Computed values

r²SCAN run on ZrCr2Al4 (space group I4/mmm), neutral Zr vacancy, 28-atom cell (remark: doubtful: the cells may differ in a second way, such as a distortion that only some of them made, so their differences needn't come from the stated change) finished: density of states N(E) averaged over approximately E_F ± 0.4 eV = 0.658 states/eV per atom
LDA run on Cu2PSe4(101) surface (space group I-42m, #121), 9.7 Å film (remark: doubtful: it includes the strain energy of another functional's geometry) finished: surface energy σ = 0.39 J/m^2
HSE06+D3(BJ) run on Ta3NbMoS10 (space group R3m), neutral S vacancy (site 6 of 10), 45-atom cell, from the pure elements (remark: doubtful: it includes the strain energy of another functional's geometry) finished: E_form = 3.16 eV
HISS run on Ca3Ni8In (space group R3m, #160), substitutional manganese impurity at the nickel site (site 3 of 4), 4.17% Mn finished: density of states N(E) averaged over approximately E_F ± 0.4 eV = 0.265 states/eV per atom, spin polarization near the Fermi level = 9.97 %, net spin magnetization integrated over the cell = 18.24 Bohr magnetons, maximum atom-resolved spin moment = 4.129 Bohr magnetons
GGA-PBEsol run on WNi2 (space group Immm) finished: density of states N(E) averaged over approximately E_F ± 0.4 eV = 0.604 states/eV per atom
GGA-PBEsol run on AuSn(100) surface (space group Pnma, #62), 8.7 Å film (remark: doubtful) finished: density of states N(E) averaged over approximately E_F ± 0.2 eV = 0.419 states/eV per atom
r²SCAN run on ordered Sn0.6Ge0.4 (space group R3m, #160) finished: computed E_gap = 0.00 eV
GGA-PBEsol run on LuRhSn(10-10) surface (space group P-62m, #189), 6.5 Å film finished: vacuum work function = 3.74 eV